DFT results

Crystal, Space group, Case, Functional, Remark, Defect formation energy [eV]
AgNCO, Cmcm, "neutral N-on-C antisite, 32-atom cell, from the pure elements", rev-vdW-DF2, doubtful: it includes the strain energy of another functional's geometry, 1.01
Nb5MoSn2, "P-4m2, No. 115", "V_Sn⁰, 32-atom supercell, referenced to the pure elements", HSE06 hybrid DFT, doubtful: it includes the strain energy of another functional's geometry, 5.34
NaLaTi2O6, Pmn21, "neutral Li interstitial, 40-atom cell, from the pure elements", MACE-MPA-0 (machine-learned potential), -, -0.25
Sr2NiCuSb2, P-6m2, "neutral Sb vacancy (next to 3 Cu), 24-atom cell, from the pure elements", DFT-LDA, doubtful: it includes the strain energy of another functional's geometry, 3.43
ZrTi3Zn8, P3m1, "neutral Zn vacancy (site 1 of 4), 36-atom cell, from the pure elements", PET-OMat-S (machine-learned potential), -, 1.33
WMo, "R3, No. 146", "W_Mo⁰ (14-fold site), molybdenum-rich, 32 atoms/cell", PET-MAD-S 1.6 (machine-learned potential), -, -0.26
Ca3CuIn3Si2, P31m, "neutral Si-on-In antisite, 27-atom cell, from the pure elements", MACE-MPA-0 (machine-learned potential), -, 0.42
Pt4PdS8, R-3m, "neutral Pd interstitial, 26-atom cell, from the pure elements", r2SCAN meta-GGA, -, 0.10
Ba3Y2MoO9, P-3m1, "neutral Ba vacancy (site 1 of 2), 30-atom cell, from the pure elements", r2SCAN+rVV10, -, 9.54
Hf3Ti2Pt3, "P63/mcm, No. 193", "B_i⁰, 32-atom supercell, referenced to the pure elements", DFT (PBEsol), -, -0.62
Ba5As2, "P-1, No. 2", "V_Ba⁰ (4-fold site), arsenic-rich, 28 atoms/cell", HSE06 hybrid DFT, doubtful: it includes the strain energy of another functional's geometry, -0.23
LaCu10In, Pmmm, "neutral Cu vacancy (site 1 of 5), 24-atom cell, from the pure elements", r2SCAN+SOC, -, 0.69